DFT results

| formula | system | theory | remark | result |
|---|---|---|---|---|
| thermal atomic layer deposition of rhodium on Rh(111) from alternating pulses of Rh(hfac)(CO)2 and (CH3)3CNH2 | doses: 10 Pa for 2 s then 100 Pa for 10 s, with 5 s purges, hfac: hexafluoroacetylacetonate | a mean-field microkinetic model on optB88-vdW//rev-vdW-DF2 (worse than guessing on published processes) | this model missed its lab check; the model has no sink for the precursor's carbon, so any that stays limits growth; no growth of Rh, with solid C favoured; that may be false, as this functional puts deposition too far uphill | net Rh growth per cycle (100 °C) 0.00 atoms/nm²; net Rh growth per cycle (200 °C) 0.00 atoms/nm²; net Rh growth per cycle (300 °C) 0.00 atoms/nm²; net Rh growth per cycle (400 °C) 0.00 atoms/nm² |
| thermal ALD of RhSi on Si-terminated MnP-type RhSi(011) (axes b < a < c) from Rh(acac)3, then SiHCl3, then H2 | doses: 10 Pa for 2 s then 100 Pa for 10 s then 100 Pa for 10 s, with 5 s purges, acac: acetylacetonate | a mean-field microkinetic model on r2SCAN+rVV10//rev-vdW-DF2 (worse than guessing on published processes) | this model missed its lab check; growth from the precursor alone may be false; the model has no sink for the precursor's carbon, so any that stays limits growth; some by-products' volatility is assumed; no growth of RhSi, with solid SiO2 favoured; that may be false, as this functional puts deposition too far uphill | net Rh growth per cycle (300 °C) 0.096 atoms/nm²; net Si growth per cycle (300 °C) 0.11 atoms/nm² |